Calculated properties

Task: estimate the DFT (PBEsol) result for HfZr4Zn3 (P4/mmm).
Answer: c33 124.7 GPa, c44 78.26 GPa, Poisson's ratio (Hill) 0.344, isotropic aggregate VP 4.469 km/s, aggregate shear-wave velocity VS 2.177 km/s and ΘD (elastic) 273.2 K

Q: What does DFT (PBEsol) give for IrPd2Zn (I4/mmm)?
A: The ΘD (elastic) is 314.5 K.